DFT results

- Mo(110) with adsorbed PCl3 and no other surface species or termination layer, coverage 0.89 per nm², reacted: split into P (on Mo) and 3 × Cl (on Mo), 3 P-Cl bonds opened: r²SCAN+rVV10 shortest P(adsorbate)-Mo(surface) bond length 2.37 angstrom, shortest Cl(adsorbate)-Mo(surface) bond length 2.46 angstrom
- the reaction SiH2SiH2* → 2 SiH2* on Si-terminated CoSi2(111): harmonic transition-state theory on optB88-vdW//rev-vdW-DF2 (remark: the same calculation in rev-vdW-DF2 missed its lab check on barriers; a bond is so stretched that an adsorbate may be little more than its pieces; no saddle was found on the path) log10 of the forward rate constant in s⁻¹ at 200 °C 13.0, log10 of the forward rate constant in s⁻¹ at 300 °C 13.1, log10 of the forward rate constant in s⁻¹ at 400 °C 13.1
- a free-standing (111) film of 2 cation layers cut from monoclinic (P21/c) Hf0.5Zr0.5O2, Hf and Zr in alternate planes, with 4 H2O taken up on each face per 49 Å² cell: r²SCAN+rVV10 (remark: not checked against measurements; sensitive to the arrangement of H) abs. face-to-face vacuum-level offset 0.16 eV, shift in bulk-based ionization potential from the bare-slab value (averaged over both surfaces) -0.83 eV
- gas-phase reaction Al(CH3CH(CH3)O)Cl2 → AlCl2 + CH3CH(CH3)O: RPBE//PBE0-D3(BJ) (remark: not checked against measurements) molar reaction enthalpy at 298 K 400.5 kJ mol⁻¹
- monoclinic gallium(III) oxide, Ga monovacancy, charge -1, spin 1, on the Ga site with 4 O at a mean 1.84 Å, about C2h symmetry, nucleus: Ga with 6 O at 1.92 to 2.09 Å, 1.97 Å from the atom with the most spin, mean of 4 alike: DD-PBE0 on HSE06 geometries (remark: the isotropic part lacks core polarization) ⁶⁹Ga isotropic hyperfine coupling -42.8 MHz, axial hyperfine coupling constant b of ⁶⁹Ga (with A∥ = a + 2b) -0.24 MHz
- Mo_3 cluster on the clean TaC(100) surface, lowest flat-lying form: r²SCAN+rVV10 minimum intra-cluster Mo-Mo bond length 2.37 angstrom, minimum distance to surface C atoms 1.98 angstrom, cluster net charge from Bader analysis 0.40 e, Hirshfeld net spin population N↑ − N↓ of the cluster 0.0 μB, adhesion energy relative to the free cluster frozen in its supported geometry (positive = bound) 8.51 eV
- wurtzite GaN doped with 16.7% In on the cation sites, (0001) film at +1% biaxial strain, one quasi-random Ga40In8N48 cell, single domain: LDA (remark: the same calculation in r2SCAN+rVV10 missed its lab check) d33,f along the film normal 2.94 pm/V
- β-Ga2O3 (space group C2/m) doped with 9.5×10²⁰ cm⁻³ H substituting for 1.67% of the O, periodic array of neutral dopants, site beside 3 Ga (1 of them tetrahedral), at the undoped r2SCAN lattice, site symmetry m, no spin-orbit coupling: r2SCAN (remark: the same calculation in HSE06 missed its lab check; another form is close in energy, and other methods may prefer it) calculated energy gap change of the dopant-free host with an equal number of excess electrons in a homogeneous neutralizing background -0.012 eV, absorption-edge blueshift for the pristine host with as many added electrons and a uniform compensating background 1.039 eV, optical mass of the pristine host at the same free-electron density with compensating jellium 0.425 m0, unscreened ħω_p (undoped host, same electron count, jellium background) 1.76 eV
- atomic H adsorbed on Ru(0001) precovered with 6.9 Cl per nm², 1.02 nm² cell: optB88-vdW//rev-vdW-DF2 (remark: the same calculation in rev-vdW-DF2 missed its lab check on clean surfaces) formation energy relative to H2(g) -0.23 eV, E_ads − E_ads(clean surface), positive if weaker 0.33 eV
- Ca-doped monoclinic Hf0.5Zr0.5O2 (P21/c) with Ca on 3.12% of cation sites and charge-compensating vacancies on 1.56% of O sites, stress-free, one quasi-random Zr16Hf15CaO63 cell: PBEsol one third of the trace of the static dielectric tensor at fixed strain 19.2, smallest principal static relative permittivity, strain-clamped 16.0, intermediate principal clamped static permittivity ε^S 20.1, largest eigenvalue of the static dielectric tensor at fixed strain 21.6
- gaseous NbF4(NHMe)⁺, doublet, cation of: tetrafluoro(methylamido)niobium: ωB97X-D3(BJ) (remark: the ion is at best metastable) vibrational zero-point energy 1.692 eV
- the gas-phase dissociative electron attachment e⁻ + Ru(CO)2(NH3) → Ru(CO)2⁻ + NH3: ωB97M-V//ωB97X-D3(BJ) (remark: not checked against measurements) thermochemical threshold at 0 K 0.19 eV
- t-Hf0.5Zr0.5O2:Bi (P42/nmc) with 12.5% Bi on the cation sublattice and 3.12% charge-compensating V_O on the O sublattice, stress-free, one quasi-random Hf14Zr14Bi4O62 cell: r²SCAN+rVV10 (remark: this method missed its lab check; the tetragonal cell is distorted, and is tetragonal only on average) energy relative to the polar o-phase (Pca2_1) -12.1 meV per formula unit
- β-Si3N4(0001) with NH2 and NH coverages of 6.0 and 6.0 nm⁻², band of the Si-N stretch of NH2 bonded to Si (mixed with the motion of the slab's own bonds; one mode per cell) at the reacting site after the step N-H* + HfCp(NMe2)3 → N-Hf(C5H5)(NMe2)2* + HNMe2, 1.5 nm² cell: rev-vdW-DF2 (remark: the product may have lower forms) average interatomic distance in the bonds that stretch 1.733 angstrom
- amorphous SiO2 with 4.1 Si-CH3 groups/nm², reaction RuO4 → RuO4 (which only trades O with the surface, and is left with no bond to it), 1.45 nm² cell, gas at 10 Pa: transition-state theory on r²SCAN+rVV10 (remark: this method missed its lab check on sticking probabilities; a lower path may exist; a lower, reacted state exists; may include the release of crowding strain; one patch of a glass that a learned potential made; the saddle may be that of another motion; the slab may have a lower form; with estimated vibrations) log10 of the first-order pre-exponential factor for reaction of the adsorbed species in s⁻¹ at 250 °C 11.6, lg(k/s⁻¹) for the reaction starting from the adsorbed state, 250 °C -11.7
- Ag_Mo in free-standing monolayer 2H-MoS2: r²SCAN+rVV10 (remark: a lower bound, as the guest's own compounds aren't counted; not checked against measurements) E^f(q = 0) at the Mo-rich limit, Ag chemical potential set by bulk fcc Ag 6.97 eV, E^f(q = 0) at the S-rich limit, Ag chemical potential set by bulk fcc Ag 4.20 eV